{"formula": "amorphous oxide with a metal composition of In:Ga:Zn = 2:1:2", "case": "O atom (bonded to 1 Ga and 2 Zn; 2.76 Å from the defect) at an O vacancy (charge +2; the missing O was bonded to 2 In and 1 Zn; nearest metals In at 1.7 Å, In at 2.4 Å, Zn at 2.8 Å, Ga at 3.1 Å and Zn at 3.5 Å)", "xc": "HSE06 on r2SCAN geometries", "remark": "such values missed their lab check; a learned potential made the glass", "nuclear quadrupole coupling constant C_Q of ¹⁷O [MHz]": 4.54}
{"formula": "a-Ga-Zn-O (cation ratio Ga:Zn = 1:2)", "case": "O atom (bonded to 1 Ga and 2 Zn; 3.93 Å from the defect) at interstitial H (charge +1; as a hydroxyl; nearest metals Ga at 2.4 Å, Zn at 2.5 Å, Zn at 2.5 Å, Zn at 2.7 Å and Zn at 2.7 Å)", "xc": "HSE06 on r2SCAN geometries", "remark": "such values missed their lab check; a learned potential made the glass; includes a lasting rearrangement of the glass", "nuclear quadrupole coupling constant C_Q of ¹⁷O [MHz]": 5.48}
{"formula": "amorphous oxide with a metal composition of In:Ga:Zn = 1:3:2", "case": "O atom (bonded to 1 Ga and 2 Zn; 1.63 Å from the defect) at interstitial H (charge +1; as a hydroxyl; nearest metals Ga at 2.3 Å, Zn at 2.4 Å, Zn at 2.5 Å, Zn at 2.7 Å and Ga at 2.9 Å)", "xc": "LAK on r2SCAN geometries", "remark": "such values missed their lab check; a learned potential made the glass; includes a lasting rearrangement of the glass", "nuclear quadrupole coupling constant C_Q of ¹⁷O [MHz]": 3.84}
{"formula": "a-In-Zn-O (cation ratio In:Zn = 5:1)", "case": "O atom (bonded to 4 In; 2.86 Å from the defect) at an O vacancy holding two H (charge 0; as two H on metals; the missing O was bonded to 2 In and 1 Zn; nearest metals Zn at 2.0 Å, In at 2.2 Å, In at 2.5 Å, Zn at 2.7 Å and In at 3.5 Å)", "xc": "LAK on r2SCAN geometries", "remark": "such values missed their lab check; a learned potential made the glass; includes a lasting rearrangement of the glass", "nuclear quadrupole coupling constant C_Q of ¹⁷O [MHz]": 4.30}
{"formula": "a-Ga-Zn-O (cation ratio Ga:Zn = 2:1)", "case": "O atom (bonded to 1 Ga and 2 Zn; 2.66 Å from the defect) at an O vacancy (charge +2; the missing O was bonded to 2 Ga and 1 Zn; nearest metals Zn at 1.8 Å, Ga at 2.1 Å, Ga at 2.6 Å, Zn at 3.0 Å and Ga at 3.3 Å)", "xc": "r2SCAN", "remark": "such values missed their lab check; a learned potential made the glass", "nuclear quadrupole coupling constant C_Q of ¹⁷O [MHz]": 4.98, "asymmetry parameter η of the electric field gradient tensor": 0.42}
{"formula": "amorphous In-Ga-Zn oxide (In:Ga:Zn = 1:2:1)", "case": "O atom (bonded to 2 In, 1 Ga and 1 Zn at 1.92 to 2.18 Å), defect-free, quenched sample 7", "xc": "r2SCAN", "remark": "such values missed their lab check; a learned potential made the glass; the sign means little, as η is near 1", "nuclear quadrupole coupling constant C_Q of ¹⁷O [MHz]": -1.65, "asymmetry parameter η of the electric field gradient tensor": 0.92}
{"formula": "amorphous In-Ga oxide (In:Ga = 2:1)", "case": "O atom (bonded to 2 In and 1 Ga; to 3 In and 1 Ga without the defect; 1.74 Å from the defect) at interstitial H (charge +1; as a hydroxyl; nearest metals Ga at 2.2 Å, Ga at 2.5 Å, In at 2.7 Å, In at 2.8 Å and Ga at 2.8 Å)", "xc": "HSE06 on r2SCAN geometries", "remark": "such values missed their lab check; a learned potential made the glass", "nuclear quadrupole coupling constant C_Q of ¹⁷O [MHz]": 4.15}
{"formula": "amorphous In-Ga-Zn oxide (In:Ga:Zn = 3:2:1)", "case": "O atom (bonded to 3 In and 1 Zn; 3.98 Å from the defect) at interstitial H (charge +1; as a hydroxyl; nearest metals Ga at 2.5 Å, In at 2.6 Å, In at 2.8 Å, In at 3.1 Å and In at 3.3 Å)", "xc": "HSE06 on r2SCAN geometries", "remark": "such values missed their lab check; a learned potential made the glass", "nuclear quadrupole coupling constant C_Q of ¹⁷O [MHz]": -2.54}
{"formula": "a-Ga-Zn-O (cation ratio Ga:Zn = 1:1)", "case": "O atom (bonded to 1 Ga and 2 Zn; 1.64 Å from the defect) at interstitial H (charge -1; as a hydroxyl; nearest metals Zn at 2.3 Å, Zn at 2.5 Å, Zn at 2.6 Å, Zn at 2.6 Å and Ga at 2.8 Å)", "xc": "r2SCAN", "remark": "such values missed their lab check; a learned potential made the glass; metals trap two of the electrons", "nuclear quadrupole coupling constant C_Q of ¹⁷O [MHz]": 3.48, "asymmetry parameter η of the electric field gradient tensor": 0.28}
{"formula": "a-Ga-Zn-O (cation ratio Ga:Zn = 1:5)", "case": "O atom (bonded to 5 Zn; 3.83 Å from the defect) at an O vacancy holding one H (charge -1; as H on metal; the missing O was bonded to 4 Zn; nearest metals Zn at 1.6 Å, Zn at 1.8 Å, Zn at 1.8 Å, Zn at 2.5 Å and Zn at 3.4 Å)", "xc": "r2SCAN", "remark": "such values missed their lab check; a learned potential made the glass; metals trap two of the electrons, and in HSE06 such forms are almost never as stable as charge +1", "nuclear quadrupole coupling constant C_Q of ¹⁷O [MHz]": -1.86, "asymmetry parameter η of the electric field gradient tensor": 0.53}
{"formula": "amorphous oxide with a metal composition of In:Ga:Zn = 3:1:1", "case": "O atom (bonded to 3 In and 1 Zn; 3.78 Å from the defect) at interstitial H (charge -1; as H on metal; nearest metals Zn at 1.6 Å, In at 1.9 Å, In at 2.3 Å, Zn at 3.0 Å and Zn at 3.5 Å)", "xc": "r2SCAN", "remark": "such values missed their lab check; a learned potential made the glass; usually not the lowest form at this charge", "nuclear quadrupole coupling constant C_Q of ¹⁷O [MHz]": -1.63, "asymmetry parameter η of the electric field gradient tensor": 0.52}
{"formula": "a-In-Ga-O (cation ratio In:Ga = 3:1)", "case": "O atom (bonded to 3 In and 1 Ga at 1.87 to 2.38 Å), pristine, quenched model 5", "xc": "r2SCAN", "remark": "such values missed their lab check; a learned potential made the glass", "nuclear quadrupole coupling constant C_Q of ¹⁷O [MHz]": 2.55, "asymmetry parameter η of the electric field gradient tensor": 0.82}
{"formula": "amorphous In-Ga oxide (In:Ga = 1:5)", "case": "O atom (bonded to 2 In and 2 Ga; 3.85 Å from the defect) at an O vacancy holding two H (charge 0; as two H on metals; the missing O was bonded to 1 In and 2 Ga; nearest metals Ga at 2.0 Å, In at 2.0 Å, Ga at 2.4 Å, Ga at 3.0 Å and Ga at 3.2 Å)", "xc": "LAK on r2SCAN geometries", "remark": "such values missed their lab check; a learned potential made the glass", "nuclear quadrupole coupling constant C_Q of ¹⁷O [MHz]": -2.10}
{"formula": "a-In-Ga-O (cation ratio In:Ga = 1:1)", "case": "O atom (bonded to 2 In and 2 Ga at 1.89 to 2.29 Å) (the higher in coupling of 2 such), pristine, quenched model 8", "xc": "r2SCAN", "remark": "such values missed their lab check; a learned potential made the glass", "nuclear quadrupole coupling constant C_Q of ¹⁷O [MHz]": 2.78, "asymmetry parameter η of the electric field gradient tensor": 0.73}
{"formula": "amorphous oxide with a metal composition of In:Ga:Zn = 1:4:1", "case": "O atom (bonded to 3 Ga at 1.83 to 1.93 Å), pristine, quenched model 7", "xc": "r2SCAN", "remark": "such values missed their lab check; a learned potential made the glass", "nuclear quadrupole coupling constant C_Q of ¹⁷O [MHz]": 6.10, "asymmetry parameter η of the electric field gradient tensor": 0.17}
{"formula": "a-In-Zn-O (cation ratio In:Zn = 2:1)", "case": "O atom (bonded to 3 In and 1 Zn at 1.95 to 2.33 Å), pristine, quenched model 6", "xc": "HSE06 on r2SCAN geometries", "remark": "such values missed their lab check; a learned potential made the glass", "nuclear quadrupole coupling constant C_Q of ¹⁷O [MHz]": 1.41}